Calculated properties

RhBO3 (P6322) was studied in r²SCAN, where its lattice thermal conductivity along the a axis at 300 K from the Boltzmann transport equation with r2SCAN equals 44.65 W m⁻¹ K⁻¹, its b-axis κl at T = 300 K obtained by solving the BTE with the r²SCAN functional equals 44.65 W m⁻¹ K⁻¹, its c-axis lattice thermal conductivity at 300 K from the Boltzmann transport equation with r2SCAN equals 46.59 W m⁻¹ K⁻¹, its phonon mean free path at which the normalized cumulative κL reaches 0.5 (BTE with r2SCAN, T = 300 K) equals 127.4 nm, its r2SCAN-BTE orientationally averaged lattice thermal conductivity at 300 K in the isotopically pure limit equals 45.58 W m⁻¹ K⁻¹ and its four-phonon scattering fraction for heat-carrying modes at 300 K from the Boltzmann transport equation with r2SCAN equals 2.0 %. Within r2SCAN+rVV10, SnGeSeS (#26) is found to have a lattice thermal conductivity along the a axis at 300 K from the Boltzmann transport equation with r2SCAN of 3.33 W m⁻¹ K⁻¹, a b-axis κl at T = 300 K obtained by solving the BTE with the r²SCAN functional of 1.40 W m⁻¹ K⁻¹, a c-axis lattice thermal conductivity at 300 K from the Boltzmann transport equation with r2SCAN of 1.03 W m⁻¹ K⁻¹, a phonon mean free path at which the normalized cumulative κL reaches 0.5 (BTE with r2SCAN, T = 300 K) of 13.3 nm, a r2SCAN-BTE orientationally averaged lattice thermal conductivity at 300 K in the isotopically pure limit of 1.96 W m⁻¹ K⁻¹ and a four-phonon scattering fraction for heat-carrying modes at 300 K from the Boltzmann transport equation with r2SCAN of 10.7 %.